First-principles data

[LDA] rutile TiO2, (100) film clamped to the lattice of RuO2, space group Pnn2, the ideal rutile cell's axes, single domain at 0 K and fixed strain (remark: the same calculation in r2SCAN+rVV10 missed its lab check; the cell is polar, so this may be a frozen ferroelectric's response; undoped rutile TiO2 comes out much too soft): out-of-plane εr between E = −1 and +1 MV/cm = 121, change in out-of-plane polarization from 0 to 1 MV/cm = 10.67 μC cm⁻², electrostatic energy density stored at 1 MV/cm along the film normal = 5.38 J/cm³
[GGA-PBEsol] Ti-site-substituted SrTiO3 in the perovskite structure (1 Zr per 4 f.u.), (001) film at -2% biaxial strain, space group P4, pseudocubic axes a ≤ b, single domain at 0 K and fixed strain (remark: the same calculation in r2SCAN+rVV10 missed its lab check; for one orientation of the dopants; the cell is polar, so this may be a frozen ferroelectric's response; omits the quantum motion that keeps real SrTiO3 non-polar): out-of-plane εr between E = −1 and +1 MV/cm = 42.4, out-of-plane polarization change ΔP⊥ under a field of 1 MV/cm applied in the stiffer sense = 3.55 μC cm⁻², dielectric energy storage density under 1 MV/cm perpendicular to the film for the stiffer field sign = 1.75 J/cm³
[LDA] (001)-stacked superlattice of perovskite-structured SrTiO3 and LaAlO3, 1 and 1 cation planes in turn, stress-free, space group P4bm, pseudocubic axes a ≤ b, single domain at 0 K and fixed strain (remark: the same calculation in r2SCAN+rVV10 missed its lab check; omits the quantum motion that keeps real SrTiO3 non-polar): εr (E ⊥ layers, between ±1 MV/cm) = 25.9, polarization induced by 1 MV/cm (normal to the layers, in the stiffer sense) = 2.21 μC/cm², energy density stored at 1 MV/cm (normal to the layers, in the stiffer sense) = 1.10 J/cm³, polarization induced by 1 MV/cm (normal to the layers, in the softer sense) = 2.21 μC/cm², energy density stored at 1 MV/cm (normal to the layers, in the softer sense) = 1.11 J/cm³
[GGA-PBEsol] rutile TiO2 with 1 Al for Ti and 1 interstitial H in 8 formula units, lowest arrangement found, (110) film clamped to the lattice of RuO2, space group P1, the ideal rutile cell's axes a ≤ b, single domain at 0 K and fixed strain (remark: the same calculation in r2SCAN+rVV10 missed its lab check; seems to include a switch that may be irreversible; the cell is polar, so this may be a frozen ferroelectric's response; undoped rutile TiO2 comes out much too soft): out-of-plane εr between E = −1 and +1 MV/cm = 156, out-of-plane polarization change ΔP⊥ under a field of 1 MV/cm applied in the stiffer sense = 9.85 μC cm⁻², dielectric energy storage density under 1 MV/cm perpendicular to the film for the stiffer field sign = 4.72 J/cm³
[GGA-PBEsol] Sr-site-substituted SrTiO3 in the perovskite structure (3 Ba per 4 f.u.), lowest arrangement found, (111) film at +2% biaxial strain, space group Pm, pseudocubic axes a ≤ b ≤ c, single domain at 0 K and fixed strain (remark: the same calculation in r2SCAN+rVV10 missed its lab check; for one orientation of the dopants; the cell is polar, so this may be a frozen ferroelectric's response; omits the quantum motion that keeps real SrTiO3 non-polar): out-of-plane εr between E = −1 and +1 MV/cm = 45.8, out-of-plane polarization change ΔP⊥ under a field of 1 MV/cm applied in the stiffer sense = 3.95 μC cm⁻², dielectric energy storage density under 1 MV/cm perpendicular to the film for the stiffer field sign = 1.96 J/cm³
[r2SCAN+rVV10 with PBEsol's Born charges and ε∞] anatase TiO2:Mg,H (1 Mg replacing Ti, 2 interstitial H, 8-formula-unit cell), lowest arrangement found, stress-free, space group P1, the ideal anatase cell's axes a ≤ b, single domain at 0 K and fixed strain (remark: this method missed its lab check): effective dielectric constant along the b axis over a ±1 MV/cm field range = 61.8, ΔPb at 1 MV/cm (stiffer polarity) = 4.90 μC cm⁻², volumetric capacitive energy density at 1 MV cm⁻¹ along b, for the field sign giving the smaller induced polarization = 2.33 J/cm³, P_ind along b at 1 MV/cm (softer field polarity) = 5.87 μC cm⁻², ESD at 1 MV/cm along b (softer bias polarity) = 2.86 J/cm³
[r2SCAN+rVV10 with PBEsol's Born charges and ε∞] perovskite-phase CaHfO3, (110) film at -2% biaxial strain, space group Pnma, pseudocubic axes a ≤ b, single domain at 0 K and fixed strain (remark: not checked against measurements): out-of-plane εr between E = −1 and +1 MV/cm = 23.4, change in out-of-plane polarization from 0 to 1 MV/cm = 1.99 μC cm⁻², electrostatic energy density stored at 1 MV/cm along the film normal = 0.99 J/cm³
[GGA-PBEsol] Sc-doped rutile TiO2 with 2 Sc replacing Ti and 1 O vacancy per 12 formula units, lowest arrangement found, stress-free, space group Pm, the ideal rutile cell's axes a ≤ b, single domain at 0 K and fixed strain (remark: the same calculation in r2SCAN+rVV10 missed its lab check; the rutile cell can't hold a distortion that may lower it; seems to include a switch that may be irreversible; the cell is polar, so this may be a frozen ferroelectric's response; undoped rutile TiO2 comes out much too soft): dielectric constant along c between fields of ±1 MV/cm = 164, ΔPc at 1 MV/cm (E ∥ c, stiffer sense) = 5.79 μC cm⁻², energy storage density at 1 MV/cm in the stiffer direction along the c axis = 2.79 J/cm³, ΔPc at 1 MV/cm (E ∥ c, softer sense) = 23.06 μC cm⁻², ESD at 1 MV/cm (along c, softer polarity) = 8.21 J/cm³
[GGA-PBEsol] 8-formula-unit anatase TiO2 supercell with 4 Ge substituted for Ti, one quasi-random cell, stress-free, space group P2221, the ideal anatase cell's axes a ≤ b, single domain at 0 K and fixed strain (remark: the same calculation in r2SCAN+rVV10 missed its lab check): effective dielectric constant along the b axis over a ±1 MV/cm field range = 24.0, induced dipole moment per unit volume along b in a 1 MV/cm field = 2.03 μC cm⁻², energy storage density at 1 MV/cm along b = 1.01 J/cm³
[LDA] perovskite-phase BaSnO3, (111) film at 0% biaxial strain, space group R-3c, pseudocubic axes a ≤ b ≤ c, single domain at 0 K and fixed strain (remark: not checked against measurements; its symmetry isn't settled): out-of-plane εr between E = −1 and +1 MV/cm = 20.8, change in out-of-plane polarization from 0 to 1 MV/cm = 1.75 μC cm⁻², electrostatic energy density stored at 1 MV/cm along the film normal = 0.87 J/cm³
[r2SCAN+rVV10 with PBEsol's Born charges and ε∞] perovskite-phase SrTiO3, (111) film at +1% biaxial strain, space group Cc, pseudocubic axes a ≤ b ≤ c, single domain at 0 K and fixed strain (remark: this method missed its lab check; functionals disagree on how polar it is; seems to include a switch that may be irreversible; the cell is polar, so this may be a frozen ferroelectric's response; omits the quantum motion that keeps real SrTiO3 non-polar): out-of-plane εr between E = −1 and +1 MV/cm = 337, out-of-plane polarization change ΔP⊥ under a field of 1 MV/cm applied in the stiffer sense = 24.07 μC cm⁻², dielectric energy storage density under 1 MV/cm perpendicular to the film for the stiffer field sign = 6.64 J/cm³
[GGA-PBEsol] rutile-phase TiO2, (111) film strained 50% of the way to the lattice of MoO2, space group C2/c, the ideal rutile cell's axes a ≤ b, single domain at 0 K and fixed strain (remark: the same calculation in r2SCAN+rVV10 missed its lab check; undoped rutile TiO2 comes out much too soft): out-of-plane εr between E = −1 and +1 MV/cm = 207, change in out-of-plane polarization from 0 to 1 MV/cm = 18.21 μC cm⁻², electrostatic energy density stored at 1 MV/cm along the film normal = 8.58 J/cm³
[r2SCAN+rVV10 with PBEsol's Born charges and ε∞] rutile TiO2 with 2 Sc for Ti and 1 O vacancy in 16 formula units, lowest arrangement found, stress-free, space group P1, the ideal rutile cell's axes a ≤ b, single domain at 0 K and fixed strain (remark: this method missed its lab check; the rutile cell can't hold a distortion that may lower it; the cell is polar, so this may be a frozen ferroelectric's response; undoped rutile TiO2 comes out much too soft): dielectric constant along c between fields of ±1 MV/cm = 207, ΔPc at 1 MV/cm (E ∥ c, stiffer sense) = 16.81 μC cm⁻², energy storage density at 1 MV/cm in the stiffer direction along the c axis = 7.33 J/cm³, ΔPc at 1 MV/cm (E ∥ c, softer sense) = 19.68 μC cm⁻², ESD at 1 MV/cm (along c, softer polarity) = 8.34 J/cm³
[GGA-PBEsol] perovskite SrTiO3 with 1 Zn and 2 Nb both substituting for Ti per 4 formula units, lowest arrangement found, stress-free, space group P1, pseudocubic axes a ≤ b ≤ c, single domain at 0 K and fixed strain (remark: the same calculation in r2SCAN+rVV10 missed its lab check; seems to include a switch that may be irreversible; the cell is polar, so this may be a frozen ferroelectric's response; omits the quantum motion that keeps real SrTiO3 non-polar): εr along a between E = −1 and +1 MV/cm = 156, induced polarization along the a axis at 1 MV/cm for the stiffer field polarity = 6.89 μC cm⁻², stored energy density at 1 MV/cm along a (stiffer field polarity) = 2.95 J/cm³, ΔPa at E = 1 MV/cm (softer polarity) = 20.51 μC cm⁻², Wst (1 MV/cm, E ∥ a, softer sense) = 4.18 J/cm³
[r2SCAN+rVV10 with PBEsol's Born charges and ε∞] anatase TiO2 with 1 Sr for Ti and 2 interstitial H in 8 formula units, lowest arrangement found, stress-free, space group P2, the ideal anatase cell's axes a ≤ b, single domain at 0 K and fixed strain (remark: this method missed its lab check): effective dielectric constant along the b axis over a ±1 MV/cm field range = 34.9, ΔPb at 1 MV/cm (stiffer polarity) = 3.00 μC cm⁻², volumetric capacitive energy density at 1 MV cm⁻¹ along b, for the field sign giving the smaller induced polarization = 1.49 J/cm³, P_ind along b at 1 MV/cm (softer field polarity) = 3.01 μC cm⁻², ESD at 1 MV/cm along b (softer bias polarity) = 1.49 J/cm³
[GGA-PBEsol] perovskite SrTiO3 with 1 Ta for Ti and 1 N for O in 8 formula units, lowest arrangement found, stress-free, space group P1, pseudocubic axes a ≤ b ≤ c, single domain at 0 K and fixed strain (remark: the same calculation in r2SCAN+rVV10 missed its lab check; seems to include a switch that may be irreversible; the cell is polar, so this may be a frozen ferroelectric's response; omits the quantum motion that keeps real SrTiO3 non-polar): εr along a between E = −1 and +1 MV/cm = 218, induced polarization along the a axis at 1 MV/cm for the stiffer field polarity = 10.99 μC cm⁻², stored energy density at 1 MV/cm along a (stiffer field polarity) = 4.43 J/cm³, ΔPa at E = 1 MV/cm (softer polarity) = 27.52 μC cm⁻², Wst (1 MV/cm, E ∥ a, softer sense) = 3.46 J/cm³
[r2SCAN+rVV10 with PBEsol's Born charges and ε∞] (110)-oriented rock-salt SrO/BaO superlattice, 2 and 2 cation planes in turn, stress-free, space group Pmmn, pseudocubic axes a ≤ b, single domain at 0 K and fixed strain (remark: not checked against measurements): εr (E ⊥ layers, between ±1 MV/cm) = 27.1, P(1 MV/cm) − P(0) normal to the layers = 2.31 μC cm⁻², energy storage density at 1 MV/cm perpendicular to the layers = 1.15 J/cm³
[r2SCAN+rVV10 with PBEsol's Born charges and ε∞] rutile TiO2 with 2 Ce for Ti in 8 formula units, one quasi-random cell, stress-free, space group P1, the ideal rutile cell's axes a ≤ b, single domain at 0 K and fixed strain (remark: this method missed its lab check; the rutile cell is partly reconstructed; the cell is polar, so this may be a frozen ferroelectric's response; undoped rutile TiO2 comes out much too soft): εr along a between E = −1 and +1 MV/cm = 72.1, induced polarization along the a axis at 1 MV/cm for the stiffer field polarity = 6.08 μC cm⁻², stored energy density at 1 MV/cm along a (stiffer field polarity) = 3.00 J/cm³, ΔPa at E = 1 MV/cm (softer polarity) = 6.52 μC cm⁻², Wst (1 MV/cm, E ∥ a, softer sense) = 3.29 J/cm³
[LDA] CaTiO3-based perovskite alloy with 2 Y on the Ca sublattice and 2 Al on the Ti sublattice per 8 formula units, one quasi-random cell, stress-free, space group P1, pseudocubic axes a ≤ b ≤ c, single domain at 0 K and fixed strain (remark: the same calculation in r2SCAN+rVV10 missed its lab check; the perovskite cell's tilts and polarity may come from its cation order; the cell is polar, so this may be a frozen ferroelectric's response; r2SCAN+rVV10 overestimates undoped CaTiO3's permittivity): εr along a between E = −1 and +1 MV/cm = 56.8, induced polarization along the a axis at 1 MV/cm for the stiffer field polarity = 4.94 μC cm⁻², stored energy density at 1 MV/cm along a (stiffer field polarity) = 2.43 J/cm³, ΔPa at E = 1 MV/cm (softer polarity) = 4.95 μC cm⁻², Wst (1 MV/cm, E ∥ a, softer sense) = 2.42 J/cm³
[LDA] rutile-phase TiO2, (101) film at -3% biaxial strain, space group P21/c, the ideal rutile cell's axes, single domain at 0 K and fixed strain (remark: the same calculation in r2SCAN+rVV10 missed its lab check; undoped rutile TiO2 comes out much too soft): out-of-plane εr between E = −1 and +1 MV/cm = 214, change in out-of-plane polarization from 0 to 1 MV/cm = 18.84 μC cm⁻², electrostatic energy density stored at 1 MV/cm along the film normal = 8.80 J/cm³
[r2SCAN+rVV10 with PBEsol's Born charges and ε∞] TiO2 (anatase, 12 f.u.) with 2 of the Ti sites occupied by Al and 1 of the O sites vacant, lowest arrangement found, stress-free, space group C2/m, the ideal anatase cell's axes a ≤ b, single domain at 0 K and fixed strain (remark: this method missed its lab check): effective dielectric constant along the b axis over a ±1 MV/cm field range = 38.2, induced dipole moment per unit volume along b in a 1 MV/cm field = 3.30 μC cm⁻², energy storage density at 1 MV/cm along b = 1.64 J/cm³
[GGA-PBEsol] anatase TiO2 with 2 Al for Ti and 1 O vacancy in 8 formula units, one quasi-random cell, stress-free, space group P-1, the ideal anatase cell's axes a ≤ b, single domain at 0 K and fixed strain (remark: the same calculation in r2SCAN+rVV10 missed its lab check; the anatase cell is partly reconstructed): effective dielectric constant along the b axis over a ±1 MV/cm field range = 22.9, induced dipole moment per unit volume along b in a 1 MV/cm field = 1.94 μC cm⁻², energy storage density at 1 MV/cm along b = 0.96 J/cm³
[LDA] rutile-phase TiO2 with 1 substitutional Si on the Ti sublattice per 8-formula-unit supercell, (101) film clamped to the lattice of SnO2, space group P1, the ideal rutile cell's axes, single domain at 0 K and fixed strain (remark: the same calculation in r2SCAN+rVV10 missed its lab check; the cell is polar, so this may be a frozen ferroelectric's response; undoped rutile TiO2 comes out much too soft): out-of-plane εr between E = −1 and +1 MV/cm = 55.6, out-of-plane polarization change ΔP⊥ under a field of 1 MV/cm applied in the stiffer sense = 4.81 μC cm⁻², dielectric energy storage density under 1 MV/cm perpendicular to the film for the stiffer field sign = 2.38 J/cm³
[LDA] perovskite (SrHfO3)_8 cell with 1 O missing and Mg occupying 1 of the Hf positions, lowest arrangement found, stress-free, space group P1, pseudocubic axes a ≤ b ≤ c, single domain at 0 K and fixed strain (remark: not checked against measurements): εr along a between E = −1 and +1 MV/cm = 27.0, induced polarization along the a axis at 1 MV/cm for the stiffer field polarity = 2.30 μC cm⁻², stored energy density at 1 MV/cm along a (stiffer field polarity) = 1.14 J/cm³, ΔPa at E = 1 MV/cm (softer polarity) = 2.31 μC cm⁻², Wst (1 MV/cm, E ∥ a, softer sense) = 1.15 J/cm³
[r2SCAN+rVV10 with PBEsol's Born charges and ε∞] anatase TiO2 with 1 Sr for Ti and 2 interstitial H in 16 formula units, lowest arrangement found, stress-free, space group C2, the ideal anatase cell's axes a ≤ b, single domain at 0 K and fixed strain (remark: this method missed its lab check): effective dielectric constant along the b axis over a ±1 MV/cm field range = 43.3, ΔPb at 1 MV/cm (stiffer polarity) = 3.73 μC cm⁻², volumetric capacitive energy density at 1 MV cm⁻¹ along b, for the field sign giving the smaller induced polarization = 1.86 J/cm³, P_ind along b at 1 MV/cm (softer field polarity) = 3.76 μC cm⁻², ESD at 1 MV/cm along b (softer bias polarity) = 1.88 J/cm³
[LDA] rutile TiO2/SnO2 (001) superlattice, 7 and 1 cation planes in turn, stress-free, space group Pmna, the ideal rutile cell's axes a ≤ b, single domain at 0 K and fixed strain (remark: the same calculation in r2SCAN+rVV10 missed its lab check; undoped rutile TiO2 comes out much too soft): εr (E ⊥ layers, between ±1 MV/cm) = 170, P(1 MV/cm) − P(0) normal to the layers = 14.92 μC cm⁻², energy storage density at 1 MV/cm perpendicular to the layers = 6.90 J/cm³
[GGA-PBEsol] a (100) superlattice of rutile TiO2 and SnO2, 1 and 3 cation planes in turn, stress-free, space group P2, the ideal rutile cell's axes, single domain at 0 K and fixed strain (remark: the same calculation in r2SCAN+rVV10 missed its lab check; undoped rutile TiO2 comes out much too soft): εr (E ⊥ layers, between ±1 MV/cm) = 16.2, P(1 MV/cm) − P(0) normal to the layers = 1.34 μC cm⁻², energy storage density at 1 MV/cm perpendicular to the layers = 0.67 J/cm³
[r2SCAN+rVV10 with PBEsol's Born charges and ε∞] anatase TiO2:Ga,H (1 Ga replacing Ti, 1 interstitial H, 16-formula-unit cell), lowest arrangement found, stress-free, space group P1, the ideal anatase cell's axes a ≤ b, single domain at 0 K and fixed strain (remark: this method missed its lab check): effective dielectric constant along the b axis over a ±1 MV/cm field range = 53.9, ΔPb at 1 MV/cm (stiffer polarity) = 4.66 μC cm⁻², volumetric capacitive energy density at 1 MV cm⁻¹ along b, for the field sign giving the smaller induced polarization = 2.32 J/cm³, P_ind along b at 1 MV/cm (softer field polarity) = 4.71 μC cm⁻², ESD at 1 MV/cm along b (softer bias polarity) = 2.35 J/cm³
[r2SCAN+rVV10 with PBEsol's Born charges and ε∞] perovskite-phase SrHfO3, (111) film at +2% biaxial strain, space group P21/c, pseudocubic axes a ≤ b ≤ c, single domain at 0 K and fixed strain (remark: not checked against measurements): out-of-plane εr between E = −1 and +1 MV/cm = 26.9, change in out-of-plane polarization from 0 to 1 MV/cm = 2.29 μC cm⁻², electrostatic energy density stored at 1 MV/cm along the film normal = 1.15 J/cm³
[GGA-PBEsol] (110)-stacked superlattice of perovskite-structured SrTiO3 and BaZrO3, 2 and 2 cation planes in turn, stress-free, space group P2, pseudocubic axes a ≤ b, single domain at 0 K and fixed strain (remark: the same calculation in r2SCAN+rVV10 missed its lab check; the cell is polar, so this may be a frozen ferroelectric's response; omits the quantum motion that keeps real SrTiO3 non-polar): εr (E ⊥ layers, between ±1 MV/cm) = 66.6, P(1 MV/cm) − P(0) normal to the layers = 5.81 μC cm⁻², energy storage density at 1 MV/cm perpendicular to the layers = 2.89 J/cm³
[r2SCAN+rVV10 with PBEsol's Born charges and ε∞] RP-phase Sr3Ti2O7, (001) film at -0.5% biaxial strain, space group I4/mmm, the ideal Ruddlesden-Popper cell's axes a ≤ b, single domain at 0 K and fixed strain (remark: this method missed its lab check): out-of-plane εr between E = −1 and +1 MV/cm = 29.2, change in out-of-plane polarization from 0 to 1 MV/cm = 2.50 μC cm⁻², electrostatic energy density stored at 1 MV/cm along the film normal = 1.25 J/cm³
[LDA] TiO2 (anatase, 8 f.u.) with 2 of the Ti sites occupied by Sr and 2 of the O sites vacant, lowest arrangement found, stress-free, space group P-1, the ideal anatase cell's axes a ≤ b, single domain at 0 K and fixed strain (remark: the same calculation in r2SCAN+rVV10 missed its lab check; the anatase cell is probably only metastable; the anatase cell is partly reconstructed): dielectric constant along c between fields of ±1 MV/cm = 15.6, ΔPc at 1 MV/cm = 1.29 μC cm⁻², c-axis energy storage density (ESD) at 1 MV/cm = 0.65 J/cm³